Within HSE06 ΔSCF, a Ga atom (bonded to 3 O at 1.88 to 2.08 Å and 1 Ga at 2.61 Å; 1.5 Å from the defect's centre; 0.7 Å into the β-Ga2O3 from the interface) at an O vacancy (charge 0; 0.8 Å into the β-Ga2O3 from the interface) in a stack of amorphous Al2O3 on β-Ga2O3(-201) (remark: atoms' shifts narrowly missed their lab check; one small model of the interface; the glass has partly ordered) is found to have a Ga 2p core-level shift (CLS) referenced to the same atom in the defect-free cell of -0.88 eV.

A Ga atom (bonded to 4 O at 1.81 to 1.95 Å; 3.4 Å from the defect's centre; 3.6 Å into the amorphous InGaZnO4 from the interface) at an O vacancy with 2 N in place of 2 O beside it (charge 0; 1.0 Å into the amorphous InGaZnO4 from the interface) in a stack of amorphous SiO₂/amorphous InGaZnO₄ heterostructure was studied in HSE06 ΔSCF (remark: atoms' shifts narrowly missed their lab check; one small model of the interface; includes a wider rearrangement of the stack), where its Ga 2p core-level shift (CLS) referenced to the same atom in the defect-free cell equals 0.19 eV.

A vacancy of Sb in zinc-blende GaSb (space group F-43m) (charge -1, atom: Ga with 3 Sb at 2.71 to 2.96 Å and 1 Ga at 2.84 Å, 2.1 Å from the defect) was studied in r2SCAN ΔSCF (remark: such values missed their lab check, which had only other elements; metastable, as the same atoms form a lower defect; one k-point can split like atoms by about 0.3 eV; less sure, as charge may have moved towards the hole), where its EB(Ga 2p) − EB(Ga 2p, perfect crystal) equals -0.29 eV and its final-state contribution to the Ga 2p core-level shift relative to the perfect crystal equals -0.09 eV.

Within r2SCAN ΔSCF, a complex of a Ga-for-Zn substitution and a Cu-for-Zn substitution in zincite (zinc oxide) (charge 0, atom: Ga with 4 O at 1.83 to 1.89 Å, part of the defect) (remark: such values missed their lab check, which had only other elements) is found to have a Ga 2p binding energy minus that of gallium substituting for zinc in charge state +1 of -0.60 eV, an initial-state component of the Ga 2p XPS chemical shift, referenced to gallium substituting for zinc in the +1 charge state of -0.57 eV and a final-state contribution to the Ga 2p core-level shift relative to Ga on the Zn site in charge state +1 of -0.03 eV.

A Ga atom (with a share of the trapped electrons; neighbours O at 1.82, 1.90 and 2.01 Å; nearest metal Ga at 2.48 Å; 1.53 Å from the defect) at an O vacancy with one H 2.6 Å away (charge -1; as H on metal; the missing O was bonded to 4 Ga; the metals nearest to the vacant site are Ga at 1.5 Å, Ga at 1.8 Å, Ga at 2.3 Å, Ga at 2.3 Å and Ga at 3.3 Å) in a-Ga₂O₃ was studied in HSE06 ΔSCF on r2SCAN geometries (remark: not checked against measurements; a learned potential made the glass; metals trap two of the electrons; without the cell's charged background, about 0.2 eV higher per unit of positive charge), where its XPS chemical shift ΔEb of the Ga 2p level relative to its mean in the defect-free film equals -0.95 eV.

Within r2SCAN ΔSCF, a Ga atom (neighbours O at 1.83, 1.89 and 1.94 Å; H at 1.52 Å; nearest metal Ga at 3.11 Å; 1.52 Å from the defect) at an O vacancy holding one H (charge -1; as H on metal; the missing O was bonded to 1 In and 2 Ga; nearest metals In at 1.7 Å, Ga at 1.9 Å, Ga at 1.9 Å, Ga at 3.2 Å and Ga at 3.6 Å) in amorphous 1:4:1 indium-gallium-zinc oxide (remark: not checked against measurements; a learned potential made the glass; metals trap two of the electrons, and in HSE06 such forms are almost never as stable as charge +1; without the cell's charged background, about 0.2 eV higher per unit of positive charge) is found to have a XPS chemical shift ΔEb of the Ga 2p level relative to its mean in the defect-free film of -0.38 eV.

A Ga atom (with a share of the trapped electrons; neighbours O at 1.87, 1.88 and 1.97 Å; nearest metal In at 2.67 Å; 1.79 Å from the defect) at an O vacancy holding one H (charge -1; as H on metal; the missing O was bonded to 1 In and 2 Ga; nearest metals In at 1.8 Å, Ga at 1.8 Å, Ga at 2.4 Å, Zn at 2.8 Å and In at 2.9 Å) in amorphous 2:3:1 indium-gallium-zinc oxide was studied in LAK ΔSCF on r2SCAN geometries (remark: not checked against measurements; a learned potential made the glass; metals trap two of the electrons, and in HSE06 such forms are almost never as stable as charge +1; without the cell's charged background, about 0.2 eV higher per unit of positive charge), where its XPS chemical shift ΔEb of the Ga 2p level relative to its mean in the defect-free film equals -0.24 eV.

A metal with a share of the trapped electrons at an O vacancy holding one H (charge -1; with two electrons trapped on metals) in amorphous gallium zinc oxide with an atomic Ga:Zn ratio of 5:1 was studied in HSE06 ΔSCF on r2SCAN geometries (remark: not checked against measurements; a learned potential made the glass; without the cell's charged background, about 0.2 eV higher per unit of positive charge; some sites include a lasting rearrangement of the glass), where its Ga 2p ⟨ΔEb⟩ over 52 Ga sites (zero at the mean Ga binding energy of the film without defects) equals -0.61 eV, its Ga 2p XPS binding-energy shift from the element's average in the defect-free film (lowest of 52 sites occupied by Ga) equals -1.19 eV, its ΔBE(Ga 2p) relative to the Ga mean in the defect-free film (max of 52 Ga sites) equals -0.22 eV, its average Ga 2p chemical shift for gallium bonded to 3 O (38 sites, relative to the mean gallium binding energy in the defect-free film) equals -0.61 eV, its chemical shift of the Ga 2p binding energy with respect to its average in the defect-free film, averaged over the 7 Ga atoms bound to 3 O and 1 H equals -0.53 eV and its average Ga 2p chemical shift for gallium bonded to 4 O (5 sites, relative to the mean gallium binding energy in the defect-free film) equals -0.65 eV.

A complex of a Mg-for-Ga substitution and a Ga-on-As antisite defect in ZB gallium arsenide (charge -1, atom: Ga with 3 Ga at 2.38 Å and 1 Mg at 2.93 Å, part of the defect) was studied in r2SCAN ΔSCF (remark: such values missed their lab check, which had only other elements; one k-point can split like atoms by about 0.3 eV; less sure, as charge may have moved towards the hole), where its EB(Ga 2p) − EB(Ga 2p, perfect crystal) equals -1.03 eV and its final-state contribution to the Ga 2p core-level shift relative to the perfect crystal equals -0.39 eV.

Within LAK ΔSCF on r2SCAN geometries, a Ga atom (with a share of the trapped electrons; neighbours O at 1.85, 1.95 and 1.98 Å; nearest metal In at 2.66 Å; 2.41 Å from the defect) at interstitial H (charge -1; as a hydroxyl; nearest metals Zn at 2.4 Å, Ga at 2.4 Å, In at 2.6 Å, In at 2.8 Å and Zn at 3.0 Å) in amorphous 2:1:3 indium-gallium-zinc oxide (remark: not checked against measurements; a learned potential made the glass; metals trap two of the electrons, and in HSE06 such forms are almost never as stable as charge +1; without the cell's charged background, about 0.2 eV higher per unit of positive charge) is found to have a XPS chemical shift ΔEb of the Ga 2p level relative to its mean in the defect-free film of -0.34 eV.

A Ga atom (with a share of the trapped electrons; neighbours O at 1.85, 1.86 and 1.92 Å; nearest metal Ga at 2.44 Å; 4.18 Å from the defect) at interstitial H (charge -1; as a hydroxyl; nearest metals Ga at 2.6 Å, Ga at 2.6 Å, Ga at 2.7 Å, Ga at 2.8 Å and Ga at 3.0 Å) in amorphous indium gallium oxide with an atomic In:Ga ratio of 1:5 was studied in LAK ΔSCF on r2SCAN geometries (remark: not checked against measurements; a learned potential made the glass; metals trap two of the electrons, and in HSE06 such forms are almost never as stable as charge +1; includes a lasting rearrangement of the glass; without the cell's charged background, about 0.2 eV higher per unit of positive charge), where its XPS chemical shift ΔEb of the Ga 2p level relative to its mean in the defect-free film equals -0.49 eV.

Within LAK ΔSCF on r2SCAN geometries, a Ga atom (with a share of the trapped electrons; neighbours O at 1.86, 1.91 and 1.96 Å; nearest metal In at 2.78 Å; 4.8 Å from the defect) at an O vacancy holding one H (charge -1; as H on metal; the missing O was bonded to 3 In; nearest metals In at 2.0 Å, In at 2.1 Å, In at 2.3 Å, In at 3.1 Å and In at 3.3 Å) in amorphous 4:1:1 indium-gallium-zinc oxide (remark: not checked against measurements; a learned potential made the glass; metals trap two of the electrons, and in HSE06 such forms are almost never as stable as charge +1; includes a lasting rearrangement of the glass; without the cell's charged background, about 0.2 eV higher per unit of positive charge) is found to have a XPS chemical shift ΔEb of the Ga 2p level relative to its mean in the defect-free film of -0.24 eV.